Calculated properties

[r2SCAN with HSE06 band edges] triclinic CaMgP2O7 [#2], Ca-site vacancy: number of unpaired electrons in the -1 charge state = 1, number of unpaired electrons in the -2 charge state = 0.00
[r2SCAN with HSE06 band edges] orthorhombic BaSr3O4 [#65], Ba self-interstitial (remark: further charges may be stable): number of unpaired electrons in the +2 charge state = 0.00, number of unpaired electrons in the +1 charge state = 1
[r2SCAN with HSE06 band edges] SmBO3 [P-1], interstitial O (remark: further charges may be stable): number of unpaired electrons in the 0 charge state = 0.00, number of unpaired electrons in the -1 charge state = 1, number of unpaired electrons in the -2 charge state = 0.00
[r2SCAN with HSE06 band edges] monoclinic Ba2BiTaO6 [#12], F-on-O substitution, Wyckoff position 8j (0.03, 0.27, 0.31) (remark: The perfect crystal gains by a distortion that a defect or a carrier set off in another calculation, so it is probably unstable at 0 K, and these numbers are for the undistorted form): number of unpaired electrons in the +1 charge state = 0.00, number of unpaired electrons in the 0 charge state = 1, number of unpaired electrons in the -1 charge state = 0.00
[r2SCAN with HSE06 band edges] Al2S3 [I41/amd], Be on Al's site, site 8e at 0 0.25 0.2 (remark: further charges may be stable): number of unpaired electrons in the 0 charge state = 1, number of unpaired electrons in the -1 charge state = 0.00
[r2SCAN+rVV10 with HSE06 band edges] Na14Mg2Te9 [P-3], interstitial Te (remark: further charges may be stable): number of unpaired electrons in the +2 charge state = 0.00, number of unpaired electrons in the 0 charge state = 0.00, number of unpaired electrons in the -1 charge state = 1, number of unpaired electrons in the -2 charge state = 0.00
[r2SCAN with HSE06 band edges] KSi2P3 [C2/c], Si on P's site, site 8f at 0.13 0.19 0.32: number of unpaired electrons in the +1 charge state = 0.00, number of unpaired electrons in the 0 charge state = 1, number of unpaired electrons in the -1 charge state = 0.00
[r2SCAN with HSE06 band edges] Li2SrGeS4 [I-42m], Eu on Sr's site: number of unpaired electrons in the +1 charge state = 6, number of unpaired electrons in the 0 charge state = 7